DFT results

formula  method  d_min (film–substrate) [Å]  dipole potential step across the interface [eV]
hexagonal Cr2AlC (0001)/rock-salt MgO (100) interface  r²SCAN+rVV10  2.28  2.62